First-principles data

When Sb_Te× (6-fold site) in rhombohedral Sb₂Te₃ (+2% biaxial (0001) strain, 35-atom supercell, Te-rich conditions) is calculated with PET-OMat-S+D3(BJ) (machine-learned potential), the ΔE_f is 0.96 eV.

We ran PET-OMAD-S (machine-learned potential) on V_W× in WTiO₄ in P4̄2₁m, No. 113 (24-site supercell, all Δμ = 0 relative to the elemental phases) and found that its ΔE_f is 1.27 eV.

When V_O× (site 3 of 5) in ordered Mg₀.₂Zn₀.₈O in R3m, No. 160 (30-site supercell, all Δμ = 0 relative to the elemental phases) is calculated with DFT-LDA, the ΔE_f is 4.81 eV.

We ran GGA-PBEsol on V_Ti× in SrTiO₃ in Amm2, No. 38 (30-site supercell, all Δμ = 0 relative to the elemental phases) and found that its ΔE_f is 15.44 eV.

We ran r²SCAN on Znᵢ× in Hg₂ZnTeS₂ in Cm, No. 8 (30-site supercell, all Δμ = 0 relative to the elemental phases) and found that its ΔE_f is 1.07 eV.

When Al_In× in InAl₅N₆ in P3m1, No. 156 (48-site supercell, all Δμ = 0 relative to the elemental phases) is calculated with GGA-PBEsol, the ΔE_f is -3.75 eV.

We ran SevenNet-l3i5 (machine-learned potential) on a neutral Pb-on-Ba antisite in Ba2PbTiO6 in Fm-3m (30-atom cell, from the pure elements) and found that its ΔE_f is 4.17 eV.

We ran PET-OMAD-S (machine-learned potential) on Al_In× in ordered In₀.₅Al₀.₅P₀.₅Sb₀.₅ in R3m, No. 160 (28-site supercell, all Δμ = 0 relative to the elemental phases) and found that its ΔE_f is -0.51 eV.

We ran PET-OMAD-S (machine-learned potential) on Mgᵢ× in Mg₆S₅Se in P3m1, No. 156 (36-site supercell, all Δμ = 0 relative to the elemental phases) and found that its ΔE_f is 1.93 eV.

When a neutral Nb vacancy in HfNbN2 in P-3m1 (32-atom cell, from the pure elements) is calculated with vdW-DF2 (remark: doubtful: it includes the strain energy of another functional's geometry), the ΔE_f is 0.78 eV.

When Oᵢ× in MgGeO₃ in R32, No. 155 (40-site supercell, all Δμ = 0 relative to the elemental phases) is calculated with revTPSS (remark: doubtful: it includes the strain energy of another functional's geometry), the ΔE_f is 2.45 eV.

We ran GGA-PBE on a neutral Zn vacancy in Sr3Zn4Sb4 in C2/m (33-atom cell, from the pure elements) (remark: doubtful: it includes the strain energy of another functional's geometry) and found that its ΔE_f is -0.69 eV.

When V_C× (site 2 of 3) in a sheet of Pb₃Si₂C₃ (32-site supercell, all Δμ = 0 relative to the elemental phases) is calculated with PET-MAD-S 1.6 (machine-learned potential), the ΔE_f is -2.39 eV.

When a neutral O vacancy (4-fold site) in ZrO2 in Pca21 (24-atom cell, O-rich) is calculated with GGA-PBE (remark: doubtful: it includes the strain energy of another functional's geometry), the ΔE_f is 5.70 eV.

We ran PW91 on Ag_S× in LaAgOS in P4/nmm, No. 129 (32-site supercell, all Δμ = 0 relative to the elemental phases) (remark: doubtful: it includes the strain energy of another functional's geometry) and found that its ΔE_f is 3.43 eV.

When V_Sr× in Sr₂Ta₂O₇ in Fd3̄m, No. 227 (44-site supercell, all Δμ = 0 relative to the elemental phases) is calculated with SevenNet-0+D3(BJ) (machine-learned potential), the ΔE_f is 8.50 eV.

When V_Te× (next to 3 Ni) in PtNiTe₂ in R3m, No. 160 ((0001) biaxial strain ε = +1.5%, 28-atom cell, relative to the pure elements) is calculated with GGA-PBE (remark: doubtful: it includes the strain energy of another functional's geometry), the ΔE_f is 1.45 eV.

We ran r2SCAN+D3(BJ) on Seᵢ× in SeS₂ in C2, No. 5 (supercell size: 24 atoms, chemical potential limit: Se-rich) (remark: doubtful: it includes the strain energy of another functional's geometry) and found that its ΔE_f is 1.11 eV.

When Al_Ni× (12-fold site) in Ni₂Al₅ in P6₃/mmc, No. 194 (supercell size: 28 atoms, chemical potential limit: Ni-rich) is calculated with r²SCAN, the ΔE_f is 2.84 eV.

We ran r2SCAN+rVV10 on V_Te× (site 1 of 3) in ordered Bi₂Se₁.₅Te₁.₅ in Cm, No. 8 (30-site supercell, all Δμ = 0 relative to the elemental phases) (remark: doubtful: it includes the strain energy of another functional's geometry) and found that its ΔE_f is 1.76 eV.

When V_Ti× in Ti₂CN in R3̄m, No. 166 (28-site supercell, all Δμ = 0 relative to the elemental phases) is calculated with r²SCAN (remark: doubtful: it includes the strain energy of another functional's geometry), the ΔE_f is 5.75 eV.

When P_Al× (next to 2 As, 1 P and 1 Sb) in ordered AlP₀.₂₅As₀.₅Sb₀.₂₅ in Pmm2, No. 25 (32-site supercell, all Δμ = 0 relative to the elemental phases) is calculated with DFT-LDA (remark: doubtful: it includes the strain energy of another functional's geometry), the ΔE_f is 2.53 eV.

We ran r²SCAN on V_Bi× (next to 2 Se and 4 Te) in ordered BiSbTe₂.₅Se₀.₅ in P1, No. 1 (30-site supercell, all Δμ = 0 relative to the elemental phases) and found that its ΔE_f is 1.98 eV.

We ran PET-OMat-S (machine-learned potential) on a neutral N interstitial in Hf4CN3 in Pm-3m (32-atom cell, from the pure elements) and found that its ΔE_f is 2.94 eV.